Calculated properties

Compound; Case; Functional; Remark; Length of the new Co-O bond in the product [Å]
α-cristobalite SiO₂(101) with single silanols (one OH per surface Si) at 4.9 per nm²; "reaction O-Co(iPr-amd)* + H2O → O-Co(OH)* + HiPr-amd (co-reactant's ligand exchange; following O-H* + Co(iPr-amd)2 → O-Co(iPr-amd)* + HiPr-amd; the grafted Co is bonded to one O and one OH of the surface; iPr-amd = N,N'-diisopropylacetamidinato), 1.63 nm² surface cell"; r2SCAN+rVV10; "the reference surface isn't in its lowest form; the reference surface relaxed to a lower form"; 1.76